When Mg substituting for Al at the Σ5 (310)[001] symmetric tilt grain boundary in θ-CuAl2 (1.1 solute atoms per nm²) is calculated with r²SCAN + Landauer transport (remark: this method missed its lab check on pure metals' clean boundaries; may include another fault beside the boundary; may not be converged), the specific resistance added to the clean boundary's is 0.035 fΩ m², the specific resistance is 0.537 fΩ m², the mean electron reflection probability is 33.2 % and the Landauer conductance per area is 0.6183 ×10¹⁵ S/m². We ran r²SCAN + Landauer transport on Mg substituting for Ni at the (011) twin boundary in MnP-type NiSi (1.51 solute atoms per nm²) (remark: this method missed its lab check on pure metals' clean boundaries; may not be converged) and found that its specific resistance added to the clean boundary's is -0.090 fΩ m², its specific resistance is 1.75 fΩ m², its mean electron reflection probability is 49.6 % and its Landauer conductance per area is 0.2839 ×10¹⁵ S/m². We ran PBEsol + Landauer transport on B at the Σ13 (431)[-111] symmetric tilt grain boundary in bcc W (interstitial, 3.91 solute atoms per nm²) (remark: the same calculation in r2SCAN missed its lab check on pure metals' clean boundaries; the solute changed the boundary's structure; the functionals differ widely on the added resistance; may not be converged) and found that its specific resistance added to the clean boundary's is -0.020 fΩ m², its specific resistance is 1.29 fΩ m², its mean electron reflection probability is 54.0 % and its Landauer conductance per area is 0.4171 ×10¹⁵ S/m². When Ti substituted on the Co site at the CoSi2 (fluorite) Σ9 (221)[1-10] symmetric tilt boundary (GB solute coverage = 0.79 atoms nm⁻²) is calculated with PBEsol + Landauer transport (remark: the same calculation in r2SCAN missed its lab check on pure metals' clean boundaries; may not be converged), the specific resistance added to the clean boundary's is 0.33 fΩ m², the specific resistance is 2.23 fΩ m², the mean electron reflection probability is 64.6 % and the Landauer conductance per area is 0.2903 ×10¹⁵ S/m². We ran r²SCAN + Landauer transport on NiAl (CsCl-type) Σ9[1-10](221) STGB with Mg on Ni sites (GB solute coverage = 1.35 atoms nm⁻²) (remark: this method missed its lab check on pure metals' clean boundaries; a lower structure may exist; may not be converged) and found that its specific resistance added to the clean boundary's is -0.050 fΩ m², its specific resistance is 1.07 fΩ m², its mean electron reflection probability is 53.0 % and its Landauer conductance per area is 0.4974 ×10¹⁵ S/m². When Co at the Σ3 (112)[1-10] symmetric tilt grain boundary in fcc Cu (substituting for Cu, 3.19 solute atoms per nm²) is calculated with r²SCAN + Landauer transport (remark: this method missed its lab check on pure metals' clean boundaries; the solute hardly binds there; the solute's site lies off the boundary plane; the functionals differ widely on the added resistance; what a magnetic solute adds depends strongly on the functional; may not be converged), the specific resistance added to the clean boundary's is 0.061 fΩ m², the specific resistance is 0.166 fΩ m², the mean electron reflection probability is 15.7 % and the Landauer conductance per area is 0.9502 ×10¹⁵ S/m². When Mn substituting for Ti at the (131) twin boundary in C54 TiSi2 (2.74 solute atoms per nm², with a the shortest axis and c the longest) is calculated with r²SCAN + Landauer transport (remark: this method missed its lab check on pure metals' clean boundaries; the functionals differ widely on the added resistance; what a magnetic solute adds depends strongly on the functional; the functionals differ on the solute's moment; may not be converged), the specific resistance added to the clean boundary's is 0.080 fΩ m², the specific resistance is 2.02 fΩ m², the mean electron reflection probability is 55.7 % and the Landauer conductance per area is 0.2761 ×10¹⁵ S/m². We ran PBEsol + Landauer transport on Ag at the (21-31) twin boundary in hcp Ru (substituting for Ru, 3.21 solute atoms per nm²) (remark: the same calculation in r2SCAN missed its lab check on pure metals' clean boundaries; may not be converged) and found that its specific resistance added to the clean boundary's is 0.071 fΩ m², its specific resistance is 0.838 fΩ m², its mean electron reflection probability is 55.8 % and its Landauer conductance per area is 0.6662 ×10¹⁵ S/m². When Mg at the Σ11 (113)[1-10] symmetric tilt grain boundary in fcc Al (substituting for Al, 1.08 solute atoms per nm²) is calculated with LAK + Landauer transport (remark: the same calculation in r2SCAN missed its lab check on pure metals' clean boundaries; may not be converged), the specific resistance added to the clean boundary's is 0.016 fΩ m², the specific resistance is 0.377 fΩ m², the mean electron reflection probability is 34.7 % and the Landauer conductance per area is 0.9199 ×10¹⁵ S/m². We ran LAK + Landauer transport on Ru at the grain boundary of a Σ7 (321)[-111] symmetric tilt bicrystal of bcc Mo (taking the place of molybdenum atoms, 5.38 solute atoms per square nanometre) (remark: the same calculation in r2SCAN missed its lab check on pure metals' clean boundaries; the solute changed the boundary's structure; may not be converged) and found that its specific resistance added to the clean boundary's is 0.13 fΩ m², its specific resistance is 0.932 fΩ m², its mean electron reflection probability is 51.7 % and its Landauer conductance per area is 0.5543 ×10¹⁵ S/m².